Calculated properties

| crystal | case | functional | remark | reaction threshold energy from thermochemistry at 0 K [eV] |
|---|---|---|---|---|
| the gas-phase dissociative electron attachment e⁻ + CoHCl2 → CoHCl⁻ + Cl | - | PBE0-D3(BJ)//ωB97X-D3(BJ) | not checked against measurements | 0.78 |
| electron-induced heterolytic cleavage GeCl₃(NCO) → GeCl₂(NCO)⁺ + Cl⁻ in the gas phase | - | PBE0-D3(BJ)//ωB97X-D3(BJ) | not checked against measurements | 8.64 |
| gas-phase EI fragmentation (CH₂SiH₃)₂ + e⁻ → [SiH₃CHCH₂SiH₃]⁺ + H + 2e⁻ | parent molecule: 1,4-disilabutane | B2GP-PLYP-D3(BJ)//ωB97X-D3(BJ) | not checked against measurements | 10.87 |
| gas-phase dissociative ionization e⁻ + Ru(allyl)(CO) → Ru(CO)⁺ + allyl + 2 e⁻ | - | B2GP-PLYP-D3(BJ)//ωB97X-D3(BJ) | not checked against measurements | 10.70 |
| gas-phase dissociative ionization e⁻ + SiBr(NMe2) → Si(NMe2)⁺ + Br + 2 e⁻ | - | r²SCAN-D4//ωB97X-D3(BJ) | not checked against measurements | 10.38 |
| electron-induced heterolytic cleavage MoCl₂ → MoCl⁺ + Cl⁻ in the gas phase | - | r²SCAN-D4//ωB97X-D3(BJ) | not checked against measurements | 8.70 |
| gas-phase dissociative ionization e⁻ + HfCp2(OMe) → HfCp(OMe) + Cp⁺ + 2 e⁻ | - | r²SCAN-D4//ωB97X-D3(BJ) | not checked against measurements | 12.57 |
| the gas-phase dissociative electron attachment e⁻ + LaOBr → LaO⁻ + Br | - | B2GP-PLYP-D3(BJ)//ωB97X-D3(BJ) | not checked against measurements | 3.42 |